Simulation summary

Pt5InP in P4/mmm; PET-MAD-S 1.6 (machine-learned potential); volume per atom 15.8 A^3/atom
PbGe2WO8 in Cmm2; MACE-MPA-0 (machine-learned potential); lowest Γ-point phonon frequency excluding acoustic modes (imaginary reported as negative) 64.97 cm^-1
SnSiO4 in P2_1; DFT-r2SCAN; calculated bandgap 3.59 eV
Ba2RuNbO6 in P4/mmm, (110) plane strained biaxially by +2.4%; MACE-MPA-0 (machine-learned potential); strain energy Es 11.76 meV atom⁻¹; direction-averaged in-plane stress σip (positive for tension) 5.481 GPa
SnSSe in P3m1, P3m1 order with 20% unlike pairs; PET-OMat-S+D3(BJ) (machine-learned potential); volume per atom 24.2 A^3/atom
PdNi3Si8 in Cmmm; DFT-PBEsol; ρ_calc 5.098 g/cm3; mean nearest-neighbour (NN) spacing 2.349 Å; lattice parameter a 7.707 Å; lattice constant b 11.13 Å; unit cell dimension c 3.851 Å; average distance from the Pd site to its 8 nearest neighbors 2.448 Å
YGe2SbTe5 in P3m1; DFT-r2SCAN; hole conductivity effective mass (directional harmonic mean) 0.158 m0
InGaAsSb in Pmm2, (001) plane strained biaxially by +1.5%; DFT-PBEsol; distance from arsenic to the furthest atom in its first coordination sphere 2.658 Å; ε⊥ (normal to the (001) plane) -1.541 %
NbCd in Pmma; optB88-vdW; density of states within about 0.2 eV of the Fermi energy 0.819 states/eV per atom; ⟨vF⟩ 3.722 10⁵ m/s
Li3N in P6/mmm, (10-10) plane strained biaxially by +3%; PBE0; calculated minimum vertical band gap 2.687 eV
β-TeO3; DFT-PBE (remark: doubtful); static dielectric constant 15.0
AlIn3O6 in R3; DFT-PBE; volume per atom 11.9 A^3/atom
Ag5NI2 in R-3m; DFT-r2SCAN; density of states within about 0.2 eV of the Fermi energy 0.149 states/eV per atom
Pd2NiSb in Pmma; DFT-PBE; volume per atom 15.5 A^3/atom
NbMo3N4 in P-6m2, -0.5% biaxial strain in the (0001) plane; DFT-r2SCAN; calculated bandgap 0.00 eV
FeNiB in Amm2, +1% uniaxial deformation along [001]; DFT-PBE; density of states within about 0.4 eV of the Fermi energy 0.819 states/eV per atom; degree of spin polarisation around EF -31.45 %; maximum atom-resolved spin moment 1.906 Bohr magnetons; strain energy Es 0.895 meV atom⁻¹; σ (uniaxial, tension positive) 3.030 GPa
BaPbHf2O6 in P4/mmm; WC; calculated bandgap 3.43 eV
Ni2STe in R3m, (0001) plane strained biaxially by -2.4%; PBE+D3(BJ); ε⊥ (normal to the (0001) plane) 3.424 %
YVAl6 in Cmcm, ordering with Amm2 symmetry, 100% of pairs unlike; DFT-r2SCAN (remark: doubtful: it includes the strain energy of another functional's geometry); formation energy -0.22 eV/atom
MnFe2Ni5 in C222, (001) plane strained biaxially by +1%; DFT-PBEsol; magnetization M 1.44 μ_B/atom
TlI, sheet, +4.5% biaxial strain in its plane; DFT-PBEsol; conduction band minimum below the vacuum level 2.79 eV
HgZnSTe in P-4m2; DFT-PBE (remark: without LO-TO splitting); maximum zone-center phonon frequency (no LO-TO splitting) 250 cm^-1
Sr2SbVO6 in Pm, +2% uniaxial deformation along [100]; DFT-PBE; density of states within about 0.2 eV of the Fermi energy 0.171 states/eV per atom; degree of spin polarisation around EF 70.82 %; maximum atom-resolved spin moment 0.623 Bohr magnetons; strain energy Es 1.574 meV atom⁻¹; σ (uniaxial, tension positive) 1.638 GPa
In2Si2O7 in C2/m; DFT-HSE06; calculated minimum vertical band gap 4.767 eV